First-principles data

V2SnGeH2 [Pmm2] was studied in MS2 (remark: doubtful: it includes the strain energy of another functional's geometry), where its VSnH–VGeH mixing energy (P-6m2 endmembers as reference) equals 30.54 meV atom⁻¹.